compound  space group  theory  strongest hopping in the frontier d bands [eV]  spread of the frontier d orbitals' levels [eV]  width W of the frontier d bands [eV]  dimensions in which the strong hoppings join the ions
Ruddlesden-Popper Mo2Sr3O7  I4/mmm  DFT-r2SCAN  0.419  0.03  3.70  2
VO2  I-4m2  DFT-r2SCAN  0.571  0.17  2.85  2
Sr3Er2Ru12O36  R-3m  DFT-r2SCAN  0.488  0.32  2.38  2
MoLiO3  R3c  DFT-r2SCAN  0.426  0.20  3.34  3